Simulation summary

When Ga₂S₂BrI [Pmm2, No. 25] is calculated with rVV10, the formation energy is -0.71 eV per atom. We ran PBEsol on AgPd₃Hf₂ [P4mm, No. 99] and found that its formation energy is -0.67 eV per atom. We ran LDA on Mg₂SrCs₂S₄ [C2/m, No. 12] (remark: doubtful: it includes the strain energy of another functional's geometry) and found that its formation energy is -1.64 eV per atom. When L21 Fe₂TiGe is calculated with r2SCAN, the formation energy is -0.29 eV per atom. We ran r2SCAN on Na₄K₃RbS₄ [I4mm, No. 107] and found that its formation energy is -1.30 eV per atom. We ran PET-OMAD-S+D3(BJ) (machine-learned potential) on Li2BaSrSb2 [P-3m1] and found that its formation energy is -1.01 eV per atom. When Ga₄CO₄ [Cmc2₁, No. 36] is calculated with r2SCAN+D4 (remark: doubtful: it includes the strain energy of another functional's geometry), the formation energy is -1.55 eV per atom. We ran PBEsol+D3(BJ) on CsRbMg2P2 [P4mm] (remark: doubtful: it includes the strain energy of another functional's geometry) and found that its formation energy is -0.68 eV per atom. When GaTa₄Si [I422, No. 97] is calculated with r2SCAN, the formation energy is -0.45 eV per atom. We ran rVV10 on TiSn₂S₃Se₃ [P3m1, No. 156] and found that its formation energy is -0.65 eV per atom. We ran TM on HfPdZn2 [F-43m] and found that its formation energy is -0.41 eV per atom. We ran PBEsol on Al₅GaSb₅As [Cm, No. 8] and found that its formation energy is -0.15 eV per atom. When Ga₃InP₃As [R3m, No. 160] is calculated with HSE06, the formation energy is -0.42 eV per atom. When HfZrBr8 [P2] is calculated with LDA (remark: doubtful: it includes the strain energy of another functional's geometry), the formation energy is -1.71 eV per atom. We ran r2SCAN on Sc₂TeSe [P6̄m2, No. 187] and found that its formation energy is -1.57 eV per atom. When Al₂RhNi [R3m, No. 160] is calculated with PET-OMat-S (machine-learned potential), the formation energy is -0.29 eV per atom.